DFT results

Within r²SCANh, TiB$_{4}$O$_{2}$N$_{4}$ (P$\bar{1}$) is found to have a net magnetic moment of 0.00 μB per atom.
CaCo$_{2}$O$_{4}$ (P2/m) was studied in r²SCAN+rVV10, where its net magnetic moment equals 0.00 μB per atom.